Simulation summary

C11b PdZr$_2$ / DFT-LDA (remark: doubtful: it includes the strain energy of another functional's geometry) / E$_{form}$: -0.48 eV atom⁻¹
ZnCdCaSi$_2$ (space group I$\bar{4}$m2, tetragonal) / DFT-LDA / E$_{form}$: -0.25 eV atom⁻¹
LaB$_2$C (space group R$\bar{3}$m, rhombohedral) / DFT-LDA / E$_{form}$: -0.45 eV atom⁻¹
Mg$_4$Pb$_6$Se$_4$TeS$_5$ (space group Pm, monoclinic) / r2SCAN meta-GGA / E$_{form}$: -0.93 eV atom⁻¹
Ni$_3$Pt$_2$CoFe$_6$ (space group P4mm, tetragonal) / vdW-DF2 (remark: doubtful: it includes the strain energy of another functional's geometry) / E$_{form}$: 0.05 eV atom⁻¹
SnHgCu$_2$S$_2$Se$_2$ (space group C2, monoclinic) / GGA-PBEsol / E$_{form}$: -0.29 eV atom⁻¹
V$_2$Nb$_2$Si$_3$ (space group C2/m, monoclinic) / DFT-LDA (remark: doubtful: it includes the strain energy of another functional's geometry) / E$_{form}$: -0.39 eV atom⁻¹
C$_2$N$_2$S$_3$ (space group Pnma, orthorhombic) / rVV10 / E$_{form}$: 0.29 eV atom⁻¹
CO2 (space group C2/m) / rVV10 (remark: doubtful: it includes the strain energy of another functional's geometry) / E$_{form}$: -0.78 eV atom⁻¹
IrTl2PO8 (space group Cmmm) / r2SCAN meta-GGA / E$_{form}$: -1.04 eV atom⁻¹
Sn$_2$Cr (space group P6$_2$22, hexagonal) / GGA-PBEsol (remark: doubtful: it includes the strain energy of another functional's geometry) / E$_{form}$: 0.36 eV atom⁻¹
Ta2GaSi (space group P63/mmc) / SOGGA / E$_{form}$: -0.08 eV atom⁻¹
Mn$_5$B$_2$Si (space group I4/mcm, tetragonal) / SevenNet-0 (machine-learned potential) / E$_{form}$: -0.41 eV atom⁻¹
MgHfNbAg (space group P4mm) / PET-MAD-S 1.6 (machine-learned potential) / E$_{form}$: 0.04 eV atom⁻¹
Ge2SiC2 (space group C2/m) / SOGGA (remark: doubtful: it includes the strain energy of another functional's geometry) / E$_{form}$: 0.59 eV atom⁻¹
NbBiO$_4$ (space group Cmcm, orthorhombic) / GGA-PBEsol / E$_{form}$: -2.08 eV atom⁻¹
W$_3$NbSSe$_7$ (space group P3m1, trigonal) / rev-vdW-DF2 / E$_{form}$: -0.67 eV atom⁻¹
ScGeNO$_2$ (space group I2$_1$2$_1$2$_1$, orthorhombic) / TM (remark: doubtful: it includes the strain energy of another functional's geometry) / E$_{form}$: -1.85 eV atom⁻¹
NiV$_6$Si (space group Pm$\bar{3}$, cubic) / DFT-LDA (remark: doubtful: it includes the strain energy of another functional's geometry) / E$_{form}$: -0.30 eV atom⁻¹
Sc$_2$BaSe$_4$O$_{12}$ (space group P$\bar{1}$, triclinic) / HSE06 hybrid DFT / E$_{form}$: -1.95 eV atom⁻¹
InCu$_2$AgCo$_2$ (space group P3m1, trigonal) / PET-OMat-S (machine-learned potential) / E$_{form}$: 0.27 eV atom⁻¹
In$_3$ZnAsSe$_4$ (space group P1, triclinic), P1-type order, 44% pairs of dissimilar atoms / LAK (remark: doubtful: it includes the strain energy of another functional's geometry) / E$_{form}$: -0.71 eV atom⁻¹
Hg$_3$Pb$_2$S$_4$Se (space group Imm2, orthorhombic) / TPSS (remark: doubtful: it includes the strain energy of another functional's geometry) / E$_{form}$: -0.17 eV atom⁻¹
ZnSn$_2$S$_2$Se (space group Cmc2$_1$, orthorhombic) / MS0 (remark: doubtful: it includes the strain energy of another functional's geometry) / E$_{form}$: -0.40 eV atom⁻¹
YAuSi (space group P63/mmc) / r2SCAN meta-GGA / E$_{form}$: -0.93 eV atom⁻¹
Mg4CoCu3 (space group P4/mmm) / LAK (remark: doubtful: it includes the strain energy of another functional's geometry) / E$_{form}$: 0.00 eV atom⁻¹
MoRbBr$_6$ (space group R$\bar{3}$m, rhombohedral) / MS0 (remark: doubtful: it includes the strain energy of another functional's geometry) / E$_{form}$: -0.92 eV atom⁻¹
TiMo2SiN2 (space group P4mm) / r2SCAN meta-GGA / E$_{form}$: -0.29 eV atom⁻¹
Ta$_2$AlYO$_8$ (space group I$\bar{4}$, tetragonal) / HSE06 hybrid DFT / E$_{form}$: -3.14 eV atom⁻¹
In$_3$AuSr (space group I4mm, tetragonal) / GGA-PBEsol / E$_{form}$: -0.48 eV atom⁻¹
PtRuNiSi3 (space group Pm, monoclinic) / r2SCAN meta-GGA / E$_{form}$: -0.51 eV atom⁻¹
AlTi$_5$ZrAs$_2$ (space group Amm2, orthorhombic) / rev-vdW-DF2 (remark: doubtful: it includes the strain energy of another functional's geometry) / E$_{form}$: -0.59 eV atom⁻¹